Formula, Space group, System, Method, Remark, Result
Sr4MgZnN4, Cmmm, "neutral Sr vacancy (V_Sr) (site 2 of 2), calculated in a cell of 30 atoms", PBEsol+U, "doubtful: the moment doesn't fit the electron count, so bands are partly filled on this k-mesh", calculated gap between filled and empty levels 0.000 eV
Ca10ZnCdO12, C2/m, -, mBJ, doubtful, hole mass (harmonic mean over directions) 1.450 m_e
TiGeO4, Cmmm, "(010) surface, 6.4 Å film", PBE, -, calculated band gap 1.8 eV
Sr2CaHg3, P-3m1, -, LDA, doubtful: it includes the strain energy of another functional's geometry, energy of mixing from SrHg and CaHg in the Pm-3m structure 13.51 meV/atom